DFT results

According to r²SCAN+rVV10, a pseudomorphic V film on Mg(0001) has a smaller principal misfit strain relative to its own bcc (110) plane (tensile positive) of 6.8 %, a first principal misfit strain (the higher of the two), film vs own bcc (110), positive for stretching of 30.8 % and a lattice mismatch strain of the film against fcc (111) at the same volume per atom (positive if the film is stretched) of 19.9 %. At the r²SCAN+rVV10 level, a pseudomorphic Os film on Fe(110) shows a lower principal misfit strain (positive if stretched) (against its own hcp (0001)) of -14.6 %, a higher principal misfit strain (positive if stretched) (against its own hcp (0001)) of 4.5 % and a coherency strain relative to bcc (110) with the same volume per atom (tensile positive) of -5.8 %. At the r²SCAN+rVV10 level, pseudomorphic Fe on Zn(0001) shows a smaller principal misfit strain relative to its own bcc (110) plane (tensile positive) of -9.1 %, a first principal misfit strain (the higher of the two), film vs own bcc (110), positive for stretching of 11.3 % and a lattice mismatch strain of the film against fcc (111) at the same volume per atom (positive if the film is stretched) of 2.0 %. According to r²SCAN+rVV10, pseudomorphic W on single-layer WS₂ has a smaller principal misfit strain relative to its own bcc (110) plane (tensile positive) of 0.3 %, a first principal misfit strain (the higher of the two), film vs own bcc (110), positive for stretching of 22.8 % and a lattice mismatch strain of the film against fcc (111) at the same volume per atom (positive if the film is stretched) of 12.5 %.